## palladium telluride PdTe5 (P2/m, #10), Pb substituting for Pd, on 1 of 4 sublattice sites
r2SCAN+rVV10 results
remark: doubtful: it includes the strain energy of another functional's geometry
energy of substitution: 0.91 eV

## ZnCaPH (P6_3mc, #186), (11-20) facet, 4.0-Å-thick slab
HSE06 hybrid DFT results
surface energy: 0.68 J m⁻²

## Ca2IrO4 (Cmmm), neutral Ir-on-Ca antisite, 28-atom cell, from the pure elements
HSE06 hybrid DFT results
remark: doubtful: it includes the strain energy of another functional's geometry
defect formation enthalpy ΔHf: 5.33 eV

## NaSr3Sb2H (Immm), (010) surface, 12.2 Å film
HSE06 hybrid DFT results
remark: doubtful: it includes the strain energy of another functional's geometry
surface energy: 0.67 J m⁻²

## intermetallic TaCuAl6 (P4/mmm, #123), Zn substituting for Cu, on 1 of 4 sublattice sites
SCAN+rVV10 results
remark: doubtful: it includes the strain energy of another functional's geometry
energy of substitution: 0.42 eV

## K2NiF4-type Ca2SiO4 (I4/mmm, #139), Mo substituting for Si, on 1 of 5 sublattice sites
HSE06 hybrid DFT results
calculated largest energy gap near the Fermi level: 1.914 eV
calculated E_LUMO − E_HOMO: 1.690 eV
total magnetization of the cell: 2 Bohr magnetons
maximum local spin moment: 1.583 Bohr magnetons

## MgPd2As, (001) film, about 8 Å thick (on the ordered crystal's own axes), with Cd for the outermost Mg
HSE06 hybrid DFT results
workfunction: 4.74 eV

## strontium ruthenium germanide SrRu2Ge2 (I4/mmm, #139), (100) facet, 4.3-Å-thick slab
DFT (PBEsol) results
surface energy: 1.71 J m⁻²

## Al5P3As2 (C2, #5)
rSCAN results
calculated electronic band gap: 1.84 eV

## vanadium tantalum oxide VTaO4 (I4_1md, #109), neutral missing Ta atom, 36 atoms/cell
HSE06 hybrid DFT results
remark: doubtful
calculated largest energy gap near the Fermi level: 1.967 eV

## A15 Cr3Si
r2SCAN meta-GGA results
crystallographic density Dx: 6.833 g/cc
average distance from each atom to its closest neighbor: 2.302 Å
unit-cell parameter a: 4.472 Å
mean interatomic distance between chromium and its 14 nearest neighbouring atoms: 2.599 Å
lab value: density 6.4 g/cm³, a = 4.55 Å (Cr3Si type (A15))

## GaInSSe (C2/m, #12)
r2SCAN+D3(BJ) results
calculated largest energy gap near the Fermi level: 1.379 eV
calculated E_LUMO − E_HOMO: 1.379 eV

## intermetallic Y5Rh2Pd (Fmmm, #69), neutral N interstitial defect, 32 atoms/cell
r2SCAN meta-GGA results
D(E) averaged from about 0.4 eV below to about 0.4 eV above EF: 0.721 states/eV per atom

## titanium tantalum antimonide Ti2TaSb (P4_2/mmc, #131), Hf substituting for Ta, on 1 of 8 sublattice sites
MS-PBEl results
remark: doubtful: it includes the strain energy of another functional's geometry
energy of substitution: -0.14 eV

## intermetallic Au2Cu (P-62m, #189), (10-10) facet, 13.0-Å-thick slab
r2SCAN+D3(BJ) results
calculated electronic band gap: 0.00 eV

## intermetallic MoRuAl4 (Cmmm, #65), (100) facet, 9.0-Å-thick slab
DFT (PBEsol) results
D(E) averaged from about 0.2 eV below to about 0.2 eV above EF: 0.882 states/eV per atom